F-covered Ag(111) at a coverage of 10.4 F atoms/nm², starting from the clean surface, 0.86 nm² surface cell / r2SCAN+rVV10 (remark: a rebuilt layer, which a real surface needn't reach) / mean q_Bader(Ag) before modification, lifted surface Ag bonded to 4 added F atoms: -0.02 e / final mean Bader charge on lifted surface Ag with 4 bonds to added F: 0.78 e / average length of the intact Ag–Ag back bonds before surface modification, for a lifted surface Ag that binds 4 added F: 2.882 Å / avg. d(Ag–Ag) of intact backbonds after modification (lifted surface Ag bound to 4 added F): 3.144 Å
SrO-terminated tetragonal SrTiO₃(001), initially clean, with 5.0 HCl nm⁻² adsorbed, 1.21 nm² surface cell / r2SCAN+rVV10 (remark: a rebuilt layer, which a real surface needn't reach) / mean QTAIM (Bader) atomic charge in the starting surface, surface Sr subsequently bonded to 1 added Cl: 1.61 e / mean QTAIM (Bader) atomic charge of surface Sr in the modified surface, 1 added Cl attached: 1.61 e / mean interatomic distance, prior to modification, along the Sr–O back bonds that stay intact, for surface Sr binding 1 added Cl: 2.674 Å / mean Sr–O back-bond length after modification, intact back bonds of surface Sr bonded to 1 added Cl: 2.686 Å
initially bare rutile GeO2(110), after adsorbing 0.9 HCl per nm², 1.07 nm² cell / r2SCAN+rVV10 (remark: sensitive to the slab's thickness) / mean QTAIM (Bader) atomic charge in the starting surface, surface O subsequently bonded to 1 added H: -1.23 e / mean QTAIM (Bader) atomic charge of surface O in the modified surface, 1 added H attached: -1.25 e / mean interatomic distance, prior to modification, along the O–Ge back bonds that stay intact, for surface O binding 1 added H: 1.787 Å / mean O–Ge back-bond length after modification, intact back bonds of surface O bonded to 1 added H: 1.927 Å
H-covered GaN(10-10) at a coverage of 18.3 H atoms/nm², starting from the clean surface, 0.99 nm² surface cell / r2SCAN+rVV10 (remark: a rebuilt layer, which a real surface needn't reach) / mean q_Bader(Ga) before modification, lifted surface Ga bonded to 4 added H atoms: 1.68 e / final mean Bader charge on lifted surface Ga with 4 bonds to added H: 1.10 e